First-principles data

compound; space group; case; method; remark; result
YNbPd2Sn2; Pmn21; conduction electrons; r2SCAN + spin-orbit coupling; The undoped crystal's own electrons and holes change the coefficient by 10 μV/K or more up to 10¹⁹ per cm³ at 600 K and up to 10²⁰ at 900 K, and the second set's often at heavier doping and lower temperature too. Those values hang on the gap, and on giving electrons and holes the same relaxation time. HSE06 gives these bands a gap of 0.54 eV; absolute Seebeck coefficient S(T = 900 K) at doping level N = 1e+18 cm⁻³ -75 uV/K
Co2PdPt8; C2/m; -; r2SCAN; -; Pd quadrupolar asymmetry parameter η_Q 0.08
Mg2Ga2S5; P-3m1; -; r2SCAN + spin-orbit coupling; -; equilibrium electron-hole pair density of the undoped crystal at 900 K 9.5e+14 cm^-3
KAlH2; Cmcm; -; r2SCAN shifted to the HSE06 gap; -; α at 589 nm (direct transitions only) 17 per μm